Calculated properties

amorphous In-Ga-Zn-O (In:Ga:Zn = 2:1:2), O atom (bonded to 3 In and 1 Ga; 2.99 Å from the defect) at an O vacancy holding one H (charge -1; as H on metal; the missing O was bonded to 1 In, 1 Ga and 1 Zn; nearest metals Ga at 1.9 Å, Zn at 1.9 Å, In at 2.2 Å, In at 3.5 Å and Ga at 3.5 Å)
functional: HSE06 on r2SCAN geometries
remark: such values missed their lab check; a learned potential made the glass; it may ionize in a larger cell; metals trap two of the electrons, and in HSE06 such forms are almost never as stable as charge +1
¹⁷O quadrupolar coupling constant C_Q: 3.14 MHz